HCl adsorbed on Mo(321) was studied in rev-vdW-DF2 (remark: some starts fell apart, so it may be short-lived), where its ΔZPVE on adsorption equals 0.03 eV, its net adsorbate charge (Bader partitioning of the electron density) equals -0.06 e, its change in work function due to adsorption of one adsorbate per 1.11 nm² equals -0.61 eV and its highest harmonic vibrational frequency of the adsorbate equals 2438 cm-1.
Within rev-vdW-DF2, SiCl3N(CH3)2(ads) on the mixed Si–Ti termination of C54-TiSi2(131) (unit cell edges a < b < c) is found to have a ΔZPVE on adsorption of 0.03 eV, a net adsorbate charge (Bader partitioning of the electron density) of -0.10 e, a change in work function due to adsorption of one adsorbate per 1.11 nm² of -0.63 eV and a highest harmonic vibrational frequency of the adsorbate of 3031 cm-1.
CH3Cl on the mixed aluminum/nickel-terminated NiAl (110) surface was studied in rev-vdW-DF2, where its ΔZPVE on adsorption equals 0.02 eV, its net adsorbate charge (Bader partitioning of the electron density) equals -0.04 e, its change in work function due to adsorption of one adsorbate per 0.94 nm² equals -0.61 eV and its highest harmonic vibrational frequency of the adsorbate equals 3086 cm-1.
Al(CH3)ClF on the mixed aluminum/iridium-terminated IrAl (110) surface was studied in rev-vdW-DF2, where its ΔZPVE on adsorption equals 0.02 eV, its net adsorbate charge (Bader partitioning of the electron density) equals -0.06 e, its change in work function due to adsorption of one adsorbate per 1.02 nm² equals 0.00 eV and its highest harmonic vibrational frequency of the adsorbate equals 3017 cm-1.
Within rev-vdW-DF2, the cyclo[CH2CH2CH2CH2CH2] ring adsorbed on Si-terminated PtSi(011) (b < a < c setting) is found to have a ΔZPVE on adsorption of 0 eV, a net adsorbate charge (Bader partitioning of the electron density) of -0.05 e, a change in work function due to adsorption of one adsorbate per 1.58 nm² of -0.10 eV and a highest harmonic vibrational frequency of the adsorbate of 2992 cm-1.
SiH3N(C(CH3)(NCH3))(CH3)* on Ru(10-15) was studied in rev-vdW-DF2, where its ΔZPVE on adsorption equals -0.06 eV, its net adsorbate charge (Bader partitioning of the electron density) equals -0.43 e, its change in work function due to adsorption of one adsorbate per 1.35 nm² equals -0.70 eV and its highest harmonic vibrational frequency of the adsorbate equals 3031 cm-1.
Within rev-vdW-DF2, adsorbed CO on W(110) is found to have a ΔZPVE on adsorption of 0.05 eV, a net adsorbate charge (Bader partitioning of the electron density) of -1.06 e, a change in work function due to adsorption of one adsorbate per 1.14 nm² of 0.16 eV and a highest harmonic vibrational frequency of the adsorbate of 1396 cm-1.
Within rev-vdW-DF2, IrCp(CO)2 adsorbed on Ir(111) is found to have a ΔZPVE on adsorption of -0.05 eV, a net adsorbate charge (Bader partitioning of the electron density) of -0.19 e, a change in work function due to adsorption of one adsorbate per 1.61 nm² of -0.41 eV and a highest harmonic vibrational frequency of the adsorbate of 3087 cm-1.
Within rev-vdW-DF2, CH3NHCCH on the mixed aluminum/cobalt-terminated CoAl (110) surface is found to have a ΔZPVE on adsorption of 0.06 eV, a net adsorbate charge (Bader partitioning of the electron density) of -0.98 e, a change in work function due to adsorption of one adsorbate per 0.91 nm² of -1.01 eV and a highest harmonic vibrational frequency of the adsorbate of 3355 cm-1.
Within rev-vdW-DF2, O3 adsorbed on Cu(111) (remark: some starts fell apart, so it may be short-lived) is found to have a ΔZPVE on adsorption of 0.01 eV, a net adsorbate charge (Bader partitioning of the electron density) of -1.07 e, a change in work function due to adsorption of one adsorbate per 0.9 nm² of 0.48 eV and a highest harmonic vibrational frequency of the adsorbate of 752 cm-1.
Rh(EtCp)(cod) adsorbed on Rh(111) (cod: 1,5-cyclooctadiene) was studied in rev-vdW-DF2, where its ΔZPVE on adsorption equals -0.07 eV, its net adsorbate charge (Bader partitioning of the electron density) equals 0.24 e, its change in work function due to adsorption of one adsorbate per 1.57 nm² equals -1.58 eV and its highest harmonic vibrational frequency of the adsorbate equals 3127 cm-1.
Within rev-vdW-DF2, Mo(PF3)6* on the Si-terminated hexagonal MoSi2(10-11) surface is found to have a ΔZPVE on adsorption of 0.02 eV, a net adsorbate charge (Bader partitioning of the electron density) of -0.11 e, a change in work function due to adsorption of one adsorbate per 1.78 nm² of -0.01 eV and a highest harmonic vibrational frequency of the adsorbate of 911 cm-1.